{"formula": "polar orthorhombic (Pca21) Hf0.5Zr0.5O2", "case": "(111) film at -3% biaxial strain, one quasi-random Hf16Zr16O64 cell", "xc": "r²SCAN+rVV10", "mean Born dynamical charge of Hf [e]": 5.25, "mean Born dynamical charge of Zr [e]": 5.34, "mean Born dynamical charge of O [e]": -2.65}
{"formula": "polar Pca2₁ orthorhombic HfO2", "case": "(111)-oriented film, -3% biaxial strain", "xc": "r²SCAN+rVV10", "mean Born dynamical charge of Hf [e]": 5.21, "mean Born dynamical charge of O [e]": -2.60}
{"formula": "O-deficient, N-doped tetragonal HfO2 (P42/nmc) with 3.12% N on anion sites and 1.56% compensating vacancies on O sites", "case": "clamping: polar-phase (001) plane at +2% biaxial strain, orientation: lowest in energy for this phase, cell: Hf32O61N2", "xc": "r²SCAN+rVV10", "remark": "the tetragonal cell is distorted, and is tetragonal only on average", "mean Born dynamical charge of Hf [e]": 5.16, "mean Born dynamical charge of O [e]": -2.60, "mean Born dynamical charge of N [e]": -3.15}
{"formula": "tetragonal P42/nmc phase of Hf0.25Zr0.75O2 with 3.12% of the O sublattice left vacant without charge compensation", "case": "zero pressure, one Zr24Hf8O62 SQS", "xc": "r²SCAN+rVV10", "mean Born dynamical charge of Hf [e]": 5.45, "mean Born dynamical charge of Zr [e]": 5.26, "mean Born dynamical charge of O [e]": -2.74}
{"formula": "tetragonal P42/nmc phase of HfO2 with 3.12% of the O sublattice left vacant without charge compensation", "case": "clamping: polar-phase (001) plane at -2% biaxial strain, orientation: lowest in energy for this phase, cell: Hf32O62", "xc": "r²SCAN+rVV10", "mean Born dynamical charge of Hf [e]": 5.19, "mean Born dynamical charge of O [e]": -2.68}
{"formula": "polar orthorhombic Hf0.5Zr0.5O2 (S.G. 29, Pca21), 1.56% O site vacancies, uncompensated", "case": "(001) film, in-plane biaxial strain -2%, a single quasi-random Hf16Zr16O63 configuration", "xc": "r²SCAN+rVV10", "mean Born dynamical charge of Hf [e]": 5.29, "mean Born dynamical charge of Zr [e]": 5.22, "mean Born dynamical charge of O [e]": -2.67}
{"formula": "tetragonal (P42/nmc) HfO2 with N on 3.12% of the anion sites and F on 3.12% of the anion sites", "case": "Hf32O60N2F2 cell at its equilibrium lattice parameters", "xc": "r²SCAN+rVV10", "remark": "the tetragonal cell is distorted, and is tetragonal only on average", "mean Born dynamical charge of Hf [e]": 5.18, "mean Born dynamical charge of O [e]": -2.61, "mean Born dynamical charge of N [e]": -3.17, "mean Born dynamical charge of F [e]": -1.60}
{"formula": "tetragonal P42/nmc phase of Hf0.5Zr0.5O2 with 3.12% of the O sublattice left vacant without charge compensation", "case": "epitaxially strained to the (001) plane of the polar phase at 0% biaxial strain, in its own lowest-energy orientation, single Hf16Zr16O62 SQS", "xc": "r²SCAN+rVV10", "mean Born dynamical charge of Hf [e]": 5.38, "mean Born dynamical charge of Zr [e]": 5.11, "mean Born dynamical charge of O [e]": -2.71}